First-principles data

According to rev-vdW-DF2, the reaction SiBr* → Br* + Si* on Si-terminated Mo₅Si₃(110) has a Si–Br distance in the transition state, breaking bond of 2.64 Å, a ν_imag of the transition state (magnitude, slab frozen) of 92 cm⁻¹, a net adsorbate charge at the transition state from Bader analysis of -0.34 e and a ZPE correction to E_a,fwd of -0.02 eV.